Simulation summary

At the rev-vdW-DF2 level, interstitial H at the coincidence interface of Al-terminated θ-CuAl2(001) with two sheets of graphene (one solute atom per 1.08 nm², matched at 3:20 surface cells, rotated by 15°, graphene strained by 3.5% and -0.4%) (remark: not checked against measurements; an idealized interface, with no sites tried inside the graphene) shows an interstitial segregation energy from bulk CuAl₂ at the lowest-energy segregation site (negative if exothermic) of -0.33 eV.

According to DFT (r2SCAN), θ-CuAl₂ (112)[11̄0] STGB with interstitial H (one segregated atom for every 0.83 nm² of boundary) (remark: not checked against measurements) has an interstitial segregation energy from bulk CuAl₂ at the lowest-energy segregation site (negative if exothermic) of -0.12 eV.

According to RPBE, interstitial B at the metastable form of the coincidence interface of Al-terminated θ-CuAl2(001) with Ta-terminated WC-type TaN(0001) (area per solute 1.08 nm², supercell with 3:15 surface cells, rotation angle 15°, in-plane strains in TaN of 0.1% and -3.7%) (remark: not checked against measurements; an idealized interface, with no sites tried inside the TaN; the clean interface may be only metastable) has an interstitial segregation energy from bulk CuAl₂ at the lowest-energy segregation site (negative if exothermic) of -1.10 eV.

According to DFT (r2SCAN), interstitial C at the coincidence interface of Al-terminated θ-CuAl2(001) with O-terminated α-quartz SiO2(0001) (area per solute 1.08 nm², supercell with 3:5 surface cells, rotation angle 15°, in-plane strains in SiO₂ of 3.5% and -0.4%) (remark: not checked against measurements; an idealized interface, with no sites tried inside the SiO2; the partner has distorted) has an interstitial segregation energy from bulk CuAl₂ at the lowest-energy segregation site (negative if exothermic) of -1.06 eV.